- Al2PSb (I-42d), -0.8% uniaxial strain along [100]: GGA-PBEsol volume 24.4 Å³/atom